DFT results

Crystal	System	Functional	Remark	Result
a-SiO$_{2}$ (4.1 OH/nm²)	reaction O-H* + Hf(MeCp)2Me2 → O-Hf(MeCp)Me2* + MeCpH (Hf(MeCp)2Me2 = dimethylbis(methylcyclopentadienyl)hafnium), 1.45 nm² cell, gas at 10 Pa	transition-state theory on rev-vdW-DF2//r2SCAN+rVV10	this method missed its lab check on sticking probabilities; one patch of a glass that a learned potential made; the saddle may be that of another motion; the slab has a lower form; with estimated vibrations	log10 of the net rate per site in s⁻¹, ignoring competing reactions (150 °C) -7.4; log10 of the net rate per site in s⁻¹, ignoring competing reactions (250 °C) -6.5; log10 of the net rate per site in s⁻¹, ignoring competing reactions (350 °C) -5.8; log10 of the net rate per site in s⁻¹, ignoring competing reactions (450 °C) -5.3
a-Al$_{2}$O$_{3}$ (7.2 OH/nm²)	reaction AlMe3 → AlMe2* + Me* (AlMe3 = trimethylaluminium) at a full inhibitor layer of bis(dimethylamino)dimethylsilane (bound by SiMe2(NMe2)2 + H* → SiC4H12N* + C2H7N; 1.8 per nm²), 1.11 nm² cell, gas at 10 Pa	transition-state theory on optB88-vdW//r2SCAN+rVV10	not checked against measurements; from a constrained structure, not a true saddle; one patch of a glass that a learned potential made; the product can fall back, so it assumes a further step that takes 1 s; the slab has a lower form; the true top may be higher; with estimated vibrations	log10 of the net rate per site in s⁻¹, ignoring competing reactions (150 °C) -10.8; log10 of the net rate per site in s⁻¹, ignoring competing reactions (250 °C) -8.8; log10 of the net rate per site in s⁻¹, ignoring competing reactions (350 °C) -9.3
bare tungsten(110)	reaction Hf(NEtMe)4 → Hf(NEtMe)3* + NEtMe* (Hf(NEtMe)4 = tetrakis(ethylmethylamido)hafnium) at a full inhibitor layer of ethanol (bound by EtOH → C2H5O* + ½ H2; 6.7 per nm²), 1.48 nm² cell, gas at 10 Pa	transition-state theory on r2SCAN+rVV10	not checked against measurements; from a constrained structure, not a true saddle; the final products' energy is unknown; the inhibitors move aside, over an unknown barrier; with estimated vibrations	log10 of the net rate per site in s⁻¹, ignoring competing reactions (150 °C) -65.4; log10 of the net rate per site in s⁻¹, ignoring competing reactions (250 °C) -54.3; log10 of the net rate per site in s⁻¹, ignoring competing reactions (350 °C) -46.7
amorphous HfO2 with 6.7 OH per nm²	reaction [C4H4N]* + Hf(NMe2)4 → NMe2* + [C4H4N]Hf(NMe2)3 (Hf(NMe2)4 = tetrakis(dimethylamido)hafnium) at a full inhibitor layer of pyrrole (bound by pyrrole + OH* → C4H4N* + H2O; 3.3 per nm²), 1.19 nm² cell, gas at 10 Pa	transition-state theory on rev-vdW-DF2//r2SCAN+rVV10	not checked against measurements; from a constrained structure, not a true saddle; in the adsorbed product the ligand only bridges to the surface; one patch of a glass that a learned potential made; other bonds change too; the constraint may raise the top; with estimated vibrations	log10 of the net rate per site in s⁻¹, ignoring competing reactions (150 °C) -17.4; log10 of the net rate per site in s⁻¹, ignoring competing reactions (250 °C) -15.5; log10 of the net rate per site in s⁻¹, ignoring competing reactions (350 °C) -14.2
β-Si$_{3}$N$_{4}$(0001) with mixed OH/NH termination (6.0 and 6.0 groups per nm², respectively)	reaction OH* + Hacac → acac* + H2O (Hacac = acetylacetone (enol)), 1.50 nm² cell, gas at 10 Pa	transition-state theory on optB88-vdW//r2SCAN+rVV10	r2SCAN+rVV10 missed its lab check on sticking probabilities; the slab has a lower form	log10 of the net rate per site in s⁻¹, ignoring competing reactions (150 °C) -16.5; log10 of the net rate per site in s⁻¹, ignoring competing reactions (250 °C) -13.6; log10 of the net rate per site in s⁻¹, ignoring competing reactions (350 °C) -11.7; log10 of the net rate per site in s⁻¹, ignoring competing reactions (450 °C) -10.2
bare copper(111)	reaction RuO4 → RuO4* (between the inhibitors) at a full inhibitor layer of butylphosphonic acid (bound by BuPO3H2 → PC4H10O3* + ½ H2; 5.4 per nm²), less one molecule per cell,, 1.48 nm² cell, gas at 10 Pa	transition-state theory on rev-vdW-DF2//r2SCAN+rVV10	not checked against measurements; from a constrained structure, not a true saddle; the adsorbed precursor is ionized, so this holds only at about one per cell; the inhibitors move aside, over an unknown barrier; the reference layer relaxed to a lower form; the top may be a constrained point on the way into the layer; with estimated vibrations	log10 of the net rate per site in s⁻¹, ignoring competing reactions (150 °C) -3.6; log10 of the net rate per site in s⁻¹, ignoring competing reactions (250 °C) -4.1; log10 of the net rate per site in s⁻¹, ignoring competing reactions (350 °C) -5.4
bare Ru(0001)	reaction CoCp(CO)2 → Co(C5H5)(CO)* + CO* (CoCp(CO)2 = dicarbonyl(cyclopentadienyl)cobalt), 1.01 nm² cell, gas at 10 Pa	transition-state theory on rev-vdW-DF2//r2SCAN+rVV10	this method missed its lab check on sticking probabilities; an upper limit; no saddle was found	log10 of the net rate per site in s⁻¹, ignoring competing reactions (150 °C) 4.3; log10 of the net rate per site in s⁻¹, ignoring competing reactions (250 °C) 4.2; log10 of the net rate per site in s⁻¹, ignoring competing reactions (350 °C) 4.2; log10 of the net rate per site in s⁻¹, ignoring competing reactions (450 °C) 4.2